Simulation summary

r2SCAN predicts that W2GeSi3 (space group P4mm, No. 99) has a shear modulus of elasticity of 194 GPa and a Young's modulus of elasticity of 451 GPa.
r2SCAN+rVV10 predicts that Ge2SbAs3 (space group Pbam, No. 55) has a shear modulus of elasticity of 19 GPa and a Young's modulus of elasticity of 47 GPa.